Computed values

Task: estimate the DFT (r2SCAN) result for InP in P63/mmc (pressure: 2 GPa).
Answer: minimum optical phonon frequency ω_min at the Γ point (imaginary modes negative) 72.84 cm^-1

Task: estimate the hybrid DFT (HSE06) result for CuNi2Si in P4/mmm.
Answer: N(E) within ~0.4 eV of EF 0.320 states/eV per atom

Task: estimate the DFT (r2SCAN) result for V2WMo in Fm-3m (pressure: 6 GPa).
Answer: N(E) within ~0.2 eV of EF 0.724 states/eV per atom and mean magnitude of the group velocity on the Fermi surface 6.217 10⁵ m/s

Q: What does DFT (r2SCAN) give for ScGa2AlN4 in P-4m2?
A: The cell volume per atom is 11.9 Å^3/atom.

Task: estimate the GFN1-xTB (tight binding) result for Pt8Ag in I4/mmm.
Answer: cell volume per atom 17.2 Å^3/atom

Task: estimate the hybrid DFT (HSE06) result for AgZr2Al in P4/mmm.
Answer: N(E) within ~0.2 eV of EF 0.593 states/eV per atom and mean magnitude of the group velocity on the Fermi surface 4.642 10⁵ m/s

Q: What does MS-B86bl give for Cu3NiAl8 in Pm-3m (on the lattice of NiPt3Al8) (remark: doubtful)?
A: The N(E) within ~0.4 eV of EF is 0.298 states/eV per atom.

Q: What does MACE-MPA-0 (machine-learned potential) give for ScZr3C in Pm-3m?
A: The Hill shear modulus is 53.66 GPa, the E_VRH is 138.3 GPa, the C11 is 166.6 GPa, the C12 is 80.04 GPa, the C44 is 61.97 GPa and the Poisson's ratio (Hill) is 0.288.

Q: What does MS0 give for Ti3Mo5 in P-4m2?
A: The N(E) within ~0.2 eV of EF is 1.142 states/eV per atom.

Task: estimate the DFT-LDA result for LiCu2VSe2S2 in P2 (remark: doubtful).
Answer: hole conductivity effective mass (directional harmonic mean) 0.629 m_0

Task: estimate the hybrid DFT (HSE06) result for SrAl2S2Se2 in Cccm.
Answer: theoretical bandgap energy 4.36 eV

Task: estimate the DFT (PBEsol) result for PtTe3 in P4/mmm (remark: without LO-TO splitting).
Answer: highest Γ-point phonon frequency 195 cm^-1

Task: estimate the DFT (PBEsol) result for HfTiVN3 in P3m1 (+1.6% biaxial strain in the (0001) plane).
Answer: N(E) within ~0.2 eV of EF 0.518 states/eV per atom, energy relative to the unstrained structure 7.082 meV atom⁻¹ and average in-plane normal stress (+ tensile, − compressive) 7.040 GPa

Task: estimate the DFT (PBEsol) result for Co2AlSi2 in P-3m1.
Answer: cell volume per atom 12.0 Å^3/atom

Q: What does hybrid DFT (HSE06) give for YIn3O6 in R3?
A: The theoretical bandgap energy is 3.52 eV.

Task: estimate the PBEsol+D3 result for Ga2Al2P3Bi in P3m1.
Answer: theoretical bandgap energy 0.00 eV

Task: estimate the DFT-LDA result for ZnSnP2 in P-4m2 (pressure: 4 GPa).
Answer: cell volume per atom 20.6 Å^3/atom

Q: What does DFT (PBEsol) give for Ni3Ga2Ge in P-3m1 (remark: without LO-TO splitting)?
A: The highest Γ-point phonon frequency is 219 cm^-1.

Q: What does DFT (r2SCAN) give for CaGaH5 in P21 (ε_biax = +3% in the (001) plane, all other strains zero)?
A: The energy relative to the unstrained structure is 5.222 meV atom⁻¹ and the average in-plane normal stress (+ tensile, − compressive) is 2.464 GPa.

Task: estimate the BLYP result for SnCd4Se2Te3 in R3m.
Answer: theoretical bandgap energy 0.00 eV

Task: estimate the SOGGA result for MnAlO3 in R-3 (remark: not the ground state).
Answer: theoretical bandgap energy 0.00 eV

Q: What does hybrid DFT (HSE06) give for Sr2CuPdAl6 in Amm2?
A: The E_form is -0.44 eV/atom.

Task: estimate the hybrid DFT (HSE06) result for Rb2Sr2AsSb in P4mm (cell parameters taken from Rb2Ca2AsSb).
Answer: theoretical bandgap energy 1.90 eV

Task: estimate the DFT (PBEsol) result for HfGeTe in P4/nmm (cell parameters taken from HfGeSe).
Answer: average nearest-neighbor distance ⟨dNN⟩ 2.714 Å and mean distance between the tellurium site and the 5 closest atoms 2.851 Å